Crystal & Case & Method & Remark & Result \\
\hline
adsorbate-free Si(100) with buckled Si-Si dimers in a p(2×2) arrangement & O atom (bonded to S, and to Si of the surface) of intact adsorbed SOCl2, adsorbate coverage of 0.85 per nm² & HSE06 ΔSCF on r²SCAN+rVV10 geometries & its lab check passed, but had no case like this; at best metastable, as a reacted form is lower; a bond of the surface opens; less sure, as electrons probably drifted into a level that the hole pulls down & O 1s binding energy (referenced to the vacuum level of the adsorbate-free surface, calibrated to one measured line) 537.27 eV \\
hydroxylated monoclinic HfO2(-111), with 2.3 terminal OH and 2.3 bridging OH per nm² & O atom (bonded to C and Si) of intact adsorbed (3-aminopropyl)triethoxysilane, coverage 0.76 per nm² & PBEsol ΔSCF on r²SCAN+rVV10 geometries & its lab check passed, but had no case like this; partly dissociated, with a bond stretched by over 18%; a bond of the surface opens & O 1s binding energy (referenced to the vacuum level of the adsorbate-free surface, calibrated to one measured line) 536.61 eV; ΔBE(O 1s) vs. the substrate peak 1.26 eV \\
a-Al$_{2}$O$_{3}$ (7.2 OH/nm²) & surface O atom (bonded to H, and to C of the adsorbate; donating an H bond to O; 1.1 Å below the adsorbate-free surface's top heavy atom) beside reacted C2H2 (turned into C2H3O (with OH from the slab, on Al)), adsorbate coverage of 0.90 per nm² & HSE06 ΔSCF on r²SCAN+rVV10 geometries & one small patch, and a learned potential made the glass; the surface is metastable, as it has a lower form; other products may be lower & O 1s binding energy (referenced to the vacuum level of the adsorbate-free surface, calibrated to one measured line) 537.86 eV; ΔBE(O 1s) vs. the substrate peak 1.87 eV \\
amorphous SiO$_{2}$ with 4.1 Si-CH$_{3}$ groups/nm² & O atom (in C5H2F6O2; bonded to C, and to Si of the surface; accepting an H bond from O) of reacted hexafluoroacetylacetone (enol) (turned into C6H5F6O2 (with CH3 from the slab, on Si)), adsorbate coverage of 0.69 per nm² & PBEsol ΔSCF on r²SCAN+rVV10 geometries & its lab check passed, but had no case like this; one small patch, and a learned potential made the glass; other products may be lower & O 1s binding energy (referenced to the vacuum level of the adsorbate-free surface, calibrated to one measured line) 537.78 eV; ΔBE(O 1s) vs. the substrate peak 0.47 eV \\
bare amorphous InGaZnO4 & surface O atom (bonded to 3 Zn, and to Si of the adsorbate; 1.6 Å below the adsorbate-free surface's top heavy atom) beside intact adsorbed SiCl4, coverage 0.86 per nm² & r²SCAN ΔSCF on r²SCAN+rVV10 geometries & its lab check passed, but had no case like this; one small patch, and a learned potential made the glass; at best metastable, as a reacted form is lower & O 1s binding energy (referenced to the vacuum level of the adsorbate-free surface, calibrated to one measured line) 537.37 eV; ΔBE(O 1s) vs. the substrate peak 1.33 eV; initial-state contribution to the substrate-referenced oxygen 1s binding-energy shift 1.05 eV; final-state (screening) contribution to the O 1s binding energy shift from the substrate line 0.28 eV \\
Mo(110), with half a layer of O in threefold hollows (2×1) & surface O atom (bonded to 3 Mo, and to Hf of the adsorbate; 0.1 Å above the adsorbate-free surface's top heavy atom; one of 2 alike) beside intact adsorbed Hf(NMe2)4, coverage 0.89 per nm² & r²SCAN ΔSCF on r²SCAN+rVV10 geometries & its lab check passed, but had no case like this; partly dissociated, with a bond stretched by over 18%; at best metastable, as a reacted form is lower & E$_{B}$(O 1s) (E$_{F}$ = 0, calibrated to one experimental line) 530.72 eV \\
monoclinic HfO2(010) between W(110) electrodes & O atom (bonded to 3 Hf at 2.04 to 2.33 Å and 1 W at 2.06 Å; 2.1 Å into the monoclinic HfO2(010) from the electrode's outer plane) in a stack & PBEsol ΔSCF on r²SCAN geometries & atoms' shifts narrowly missed their lab check; one small model of the interface; the oxide's binding energies are probably too high & E$_{B}$(O 1s) relative to E$_{F}$, calibrated to one measured peak 530.98 eV \\
bare rutile GeO2(110) & surface O atom (bonded to 2 Ge; level with the surface's top heavy atom; one of 6 alike) & HSE06 ΔSCF on r²SCAN+rVV10 geometries & its lab check passed, but had no case like this & E$_{B}$(O 1s) (E$_{vac}$ = 0, calibrated to one experimental line) 536.54 eV; ΔBE(O 1s) vs. the substrate peak -1.52 eV \\
Ir(111), with a quarter layer of O in fcc hollows (2×2) & O atom (bonded to Mo, and to Ir of the surface) of intact adsorbed MoO2Cl2, coverage 0.98 per nm² & r²SCAN ΔSCF on r²SCAN+rVV10 geometries & its lab check passed, but had no case like this; a bond of the surface opens & E$_{B}$(O 1s) (E$_{F}$ = 0, calibrated to one experimental line) 529.77 eV \\
bare CoSi2(111), ending in a Si-Co-Si trilayer & O atom (bonded to Mo, and to Si and Co of the surface; one of 2 alike) of intact adsorbed MoO2Cl2, coverage 0.91 per nm² & r²SCAN ΔSCF on r²SCAN+rVV10 geometries & its lab check passed, but had no case like this; partly dissociated, with a bond stretched by over 18% & E$_{B}$(O 1s) (E$_{F}$ = 0, calibrated to one experimental line) 530.33 eV \\